Computed values

compound & symmetry & case & theory & remark & result \\
\hline
bilayer of H-MoSTe (Te-Mo-S from the bottom) on H-MoSTe (S-Mo-Te from the bottom) in AbA CbC stacking & - & site letters run upward through the stack, cations lowercase and anions uppercase & r2SCAN+rVV10 & not checked against measurements & energy relative to AbA BaB stacking 40.69 meV per unit cell; interlayer spacing between the facing atomic planes 3.897 Å; interlayer shear mode of rigid layers 6.6 cm-1; interlayer breathing mode of rigid layers 25.1 cm-1 \\
clean β-Ga₂O₃(010) surface & - & surface Ga atom (bonded to 3 O, and to O of the adsorbate; 0.2 Å below the adsorbate-free surface's top heavy atom) beside reacted MoO2Cl2 (split into ClMoO2 (on Ga and O) and Cl (on Ga)), 0.73 nm⁻² coverage & HSE06 ΔSCF on r2SCAN+rVV10 geometries & its lab check passed, but had no case like this; the surface is metastable, as it has a lower form; other products may be lower & core-level Ga 2p3/2 binding-energy shift (relative to the substrate's own line) -0.17 eV \\
a-InZnO (In:Zn = 1:1) & - & nearest metal to an H on metal at an O vacancy holding one H (charge +1) & LAK ΔSCF on r2SCAN geometries & not checked against measurements; a learned potential made the glass; without the cell's charged background, about 0.2 eV higher per unit of positive charge; some sites include a lasting rearrangement of the glass & core-level In 3d binding-energy shift (relative to its element's mean in the defect-free film, mean over 7 sites where that is In) 0.13 eV; core-level In 3d binding-energy shift (relative to its element's mean in the defect-free film, lowest of 7 sites where that is In) -0.12 eV; core-level In 3d binding-energy shift (relative to its element's mean in the defect-free film, highest of 7 sites where that is In) 0.65 eV; core-level In 3d binding-energy shift (relative to its element's mean in the defect-free film, mean over the 4 sites where it's bonded to 4 O and 1 H) 0.28 eV; core-level In 3d binding-energy shift (relative to its element's mean in the defect-free film, mean over the 3 sites where it's bonded to 5 O and 1 H) -0.08 eV \\
pristine α-Al₂O₃(11̄02) & - & ordered monolayer of the alcohol C4H10O (R-OH → RO* + H*, R = butyl, H* on a surface anion), coverage 4.11 molecules nm⁻², 1 per surface cell & rev-vdW-DF2 & this kind of calculation missed its lab check; such changes were mostly too negative & change in work function on coating (the step in the vacuum level, with no band bending) -0.47 eV \\
hexagonal Ta₅N₆ & P6₃/mcm, hexagonal & carbon trapped by the tantalum vacancy, the lowest of the inequivalent Ta sites, C next to 1 N, host N/Ta displaced off the lattice sites, including the vacancy's formation, C taken from diamond, removed Ta referred to the pure element & DFT (r2SCAN) & not checked against measurements; the real crystal is probably full of vacancies, unlike this ideal one; a site further from the vacancy may bind it more & solution energy (without zero-point energy) 3.80 eV \\
reaction Ru(cymene)(tmm)* → Ru(CH2C(CH)CH2)(cymene)* + H* on Ru(0001) precovered with 7.5 O per nm² & - & 1.59 nm² cell, cymene: p-cymene, tmm: trimethylenemethane & harmonic transition-state theory on optB88-vdW//rev-vdW-DF2 & the same calculation in rev-vdW-DF2 missed its lab check on clean surfaces' barriers; may be too fast, as any rise to the separated fragments isn't counted & log10 of the forward rate constant in s⁻¹ (200 °C) 7.8; log10 of the forward rate constant in s⁻¹ (300 °C) 8.7; log10 of the forward rate constant in s⁻¹ (400 °C) 9.4 \\
Cl-Si(100) surface (2×1, 1 Cl on each dimer atom) & - & etch step (*Si)2(*SiCl)CCl + HCl(g) → (*Si)2CHCl + *SiCl2 (HCl breaking the C-Si dimer bond; C in place of the reacting Si atom), A_cell = 1.18 nm² & HSE06-D3(BJ)//r2SCAN+rVV10 with a ωB97M-V cluster correction & not checked against measurements & adsorption energy before reaction (negative if bound) -0.15 eV; reaction energy (from the separated reactants to the product) -1.41 eV \\
N_O defect near the interface between amorphous SiO₂ and the amorphous InGaZnO₄ beneath it & - & at a depth of 5.5 Å in amorphous SiO₂ from interface 1, 2-fold coordinated by Si & TASK & one site in one model; a metastable level in HSE06; the same calculation in HSE06 missed its lab check & transition level above valence band of amorphous InGaZnO4 (+1/0) 0.10 eV \\